L10 HgPd by r²SCAN (remark: metallic, and in good metals electrons carry most of the heat) → B/G 3.55, P-wave velocity V_P 3.50 km/s, shear-wave speed c_s 1.58 km/s, average sound speed v_avg 1.79 km/s, θ_D 205 K, κ_min 0.55 W/m-K
Ba₂SSe₃Ti (Immm) by r2SCAN+rVV10 → B/G 2.02, P-wave velocity V_P 4.31 km/s, shear-wave speed c_s 2.36 km/s, average sound speed v_avg 2.63 km/s, θ_D 259 K, κ_min 0.55 W/m-K
CoCu₂Pt₉ (P4/mmm) by r²SCAN (remark: metallic, and in good metals electrons carry most of the heat) → B/G 2.94, P-wave velocity V_P 4.37 km/s, shear-wave speed c_s 2.11 km/s, average sound speed v_avg 2.37 km/s, θ_D 290 K, κ_min 0.81 W/m-K
Al₁₀LaMn₂ (Cmcm) by r²SCAN (remark: metallic, and in good metals electrons carry most of the heat) → B/G 1.39, P-wave velocity V_P 6.51 km/s, shear-wave speed c_s 3.94 km/s, average sound speed v_avg 4.36 km/s, θ_D 508 K, κ_min 1.2 W/m-K